| formula | space group | theory | result |
|---|---|---|---|
| CaPtZn2 | Pnma | r2SCAN meta-GGA | shortest Pt–Zn distance 2.55 angstrom; shortest Ca–Pt distance 2.89 angstrom |
| TiNi3Zn2 | P4/mmm | r2SCAN meta-GGA | ε2 at 0.5 eV excluding the intraband (Drude) term 58; ε2 at 0.75 eV excluding the intraband (Drude) term 56; ε2 at 1 eV excluding the intraband (Drude) term 38; ε2 at 1.25 eV excluding the intraband (Drude) term 29; ε2 at 1.5 eV excluding the intraband (Drude) term 25; ε2 at 2 eV excluding the intraband (Drude) term 17 |